Computed values

Ta₂TcRhAs₂ (space group P2₁/m, #11) by DFT (PBEsol) -> formation energy -0.46 eV/atom
Th₃CN₂ (space group P3̄m1, #164) by DFT (r2SCAN) -> formation energy -1.31 eV/atom
Zr₂ReCu (space group Fm3̄m, #225) by r2SCAN+rVV10 -> formation energy -0.22 eV/atom
NaBa4B3N6 (space group Im-3m) by DFT (r2SCAN) -> formation energy -1.18 eV/atom
Zn3S2Cl2 (space group C2) by DFT (r2SCAN) -> formation energy -1.09 eV/atom
KNa₃FeH₆ (space group R3̄m, #166) by DFT (r2SCAN) -> formation energy -0.20 eV/atom
ZnAl₂Te₄ (space group I4̄2m, #121) by HSE06+D3 -> formation energy -0.52 eV/atom
UAsTe (space group I4/mmm, #139) by DFT (r2SCAN) -> formation energy -1.01 eV/atom
LuCuGa₃ (space group P4/nmm, #129) by DFT (r2SCAN) -> formation energy -0.42 eV/atom
ZrPtGa (space group Pnma, #62) by DFT (r2SCAN) -> formation energy -1.04 eV/atom
CsAu(BrO₃)₄ (space group C2, #5) by DFT (r2SCAN) -> formation energy -0.04 eV/atom
SrCdGeS₄ (space group Ama2, #40) by DFT (r2SCAN) -> formation energy -1.17 eV/atom
Hg₄AuTe₅ (space group Imm2, #44), without spin polarization by DFT (PBE) -> formation energy -0.13 eV/atom
Ca₂AsBr (space group I4₁/amd, #141) by DFT (PBEsol) -> formation energy -1.57 eV/atom
Cs₅GdO₄ (space group Cmc2₁, #36) by DFT (r2SCAN) -> formation energy -1.79 eV/atom
In₂Ge₂O₇ (space group Fd3̄m, #227) by r2SCAN+rVV10 -> formation energy -1.92 eV/atom
Li₂HfF₆ (space group P3̄1m, #162) by DFT (r2SCAN) -> formation energy -3.74 eV/atom
RhAuZn₂ (space group P4/mmm, #123) by DFT (r2SCAN) -> formation energy -0.38 eV/atom
Nb₃C₂O₂ (space group R3̄m, #166) by DFT (r2SCAN) -> formation energy -1.45 eV/atom
Y₃Sn (space group Pm3̄m, #221) by DFT (PBE) -> formation energy -0.41 eV/atom
AlSbO4 (space group Cmmm) by optB86b-vdW -> formation energy -2.23 eV/atom
Al (space group Fm-3m) by DFT (PBE) -> formation energy 0.00 eV/atom
Zr2Ir (space group I4/mmm) by DFT (PBE) -> formation energy -0.61 eV/atom
ScNi₂B₂C (space group I4/mmm, #139) by DFT (r2SCAN) -> formation energy -0.54 eV/atom
Tl₃SbS₃ (space group R3m, #160) by r2SCAN+rVV10 -> formation energy -0.43 eV/atom
BaAlBO₄ (space group P6₃, #173) by DFT (r2SCAN) -> formation energy -3.08 eV/atom
CoNiSi (space group Pnma, #62) by DFT (r2SCAN) -> formation energy -0.41 eV/atom
ZrIr₃B₄ (space group P6₃/m, #176) by DFT (PBEsol) -> formation energy -0.57 eV/atom
NaNi2MnO6 (space group C2) by r2SCAN+U -> formation energy -1.36 eV/atom
LiSr₄B₃N₆ (space group Im3̄m, #229) by DFT (r2SCAN) -> formation energy -1.28 eV/atom
Rb₇Al₃O₈ (space group I4̄m2, #119) by DFT (r2SCAN) -> formation energy -1.95 eV/atom
CrUO5(SO4) (space group P-1) by r2SCAN+rVV10 -> formation energy -2.11 eV/atom